Si(110):H (1 H per top Si), etch step (*Si)(*SiH)2SiH + HF(g) → (*SiH)2SiHF + *SiH (HF breaking the Si-Si back bond), cell area 1.25 nm²
functional: RPBE//r²SCAN+rVV10
remark: r2SCAN+rVV10 missed its lab check on barriers
activation energy from the adsorbed state: 1.98 eV
TS energy relative to isolated reactants: 1.98 eV
reverse barrier: 2.32 eV

α-cristobalite SiO2(101) slab terminated by 4.9 single Si–OH groups per nm² of surface, etch step (*O)3GeF + HF(g) → (*O)2GeF2 + *OH (HF breaking the Ge-O back bond; Ge in place of the reacting Si atom), cell area 1.63 nm²
functional: RPBE//r²SCAN+rVV10
remark: r2SCAN+rVV10 missed its lab check on barriers; a lower path may exist
activation energy from the adsorbed state: 1.51 eV
TS energy relative to isolated reactants: 1.16 eV
reverse barrier: 1.11 eV